First-principles data

- alpha-quartz SiO2(0001) bearing 9.7 geminal silanol groups per square nanometer, surface O atom (bonded to Si; accepting an H bond from N, accepting an H bond from O; 0.1 Å above the adsorbate-free surface's top heavy atom) beside intact adsorbed HNMe2, adsorbed at a surface density of 0.70 × 10¹⁴ per cm²: r²SCAN+rVV10 r(O-Si) 1.59 Å, H···A contact length of the accepted hydrogen bond (D = O) 1.52 Å, H···A contact length of the accepted hydrogen bond (D = N) 1.31 Å